Calculated properties

a 4-atom Mg cluster on Rh(111), lowest form found, unreacted with the surface
functional: DFT (PBEsol)
remark: the same calculation in r2SCAN+rVV10 missed its lab check
cluster binding energy per atom vs. separated adatoms on the surface (positive = bound): -0.07 eV
detachment energy of one atom to an isolated adatom: -0.15 eV
formation energy per atom with respect to bulk metal: -0.95 eV
per-atom atomisation energy of the adsorbed cluster into gas-phase atoms, leaving the clean slab: 2.66 eV
fragmentation energy into adsorbed clusters of 2 and 2 atoms: -0.10 eV

gallium(III) phosphide, substitutional Te on the P site paired with a missing P atom, charge +1, spin 1/2, about C1 symmetry, nucleus: P with 4 Ga at 2.35 to 2.43 Å, 5.78 Å from the atom with the most spin
functional: r²SCAN on HSE06 geometries
remark: this charge is never the stable one
Voronoi spin population of the atom: 0.028 electrons

4H-SiC(0001̄) with all other sites capped by H, reaction Si2H6(g) → SiH3* + SiH3* (dissociative adsorption) at two neighbouring top atoms (bare C and bare C), lateral cell area of 0.98 nm²
functional: r²SCAN+rVV10
remark: not checked against measurements
adsorption energy before reaction (negative if bound): -0.36 eV
product energy referenced to the separated reactants: -4.42 eV

bare (11̄02)-oriented α-Al₂O₃ surface, etch step Cl2(g) → Cl (on 1 Al) + Cl (on 1 O) (Cl2 breaking its Cl-Cl bond), 1.22 nm² slab model
functional: transition-state theory on RPBE//r²SCAN+rVV10
remark: not checked against measurements; a lower path may exist
log10 of the reaction rate per free site in s⁻¹ from the gas phase at 1 Torr and 250 °C: -3.7
log10 of the reaction rate per free site in s⁻¹ from the gas phase at 1 Torr and 600 °C: -1.3
log10(k/s⁻¹) for barrier crossing from the adsorbed state at 25 °C: 0.0
log10(k/s⁻¹) for barrier crossing from the adsorbed state at 250 °C: 5.2